DFT results

r2SCAN+rVV10 run on O17 Se2 U2 V2 (space group No. 2), (011) slab finished: semilocal ionisation energy = 8.12 eV, semilocal electron affinity = 5.74 eV
r2SCAN+rVV10 run on ZnGaIO6 (space group P321) finished: formation energy = -1.15 eV/atom
r2SCAN+rVV10 run on Al3 Li1 Na1 Sb1 Te4 (space group No. 6) finished: shear modulus = 15 GPa, Young's modulus = 38 GPa
r2SCAN+U run on GaMo7Si15AsO48 (space group P1) finished: formation energy = -2.60 eV/atom